First-principles data

We ran RPBE + dilute-defect thermodynamics on tetragonal dihafnium silicide (No. 140) (0.2 at% Si above stoichiometry) (remark: the same calculation in r2SCAN missed its lab check on diffusion in compounds) and found that its effective activation energy at 300 °C of diffusion by the Hf vacancy, formation plus migration (along c) is 4.54 eV, its effective activation energy at 300 °C of diffusion by the Si vacancy, formation plus migration (along c) is 5.62 eV, its effective activation energy at 300 °C of diffusion by the Hf antisite-vacancy pair, formation plus migration (along c) is 11.70 eV, its effective activation energy at 300 °C of diffusion by the Si antisite-vacancy pair, formation plus migration (along c) is 3.88 eV, its effective activation energy at 300 °C of diffusion by the divacancy, formation plus migration (along c) is 7.26 eV and its effective activation energy at 300 °C of diffusion by the Si interstitial, formation plus migration (along c) is 3.13 eV.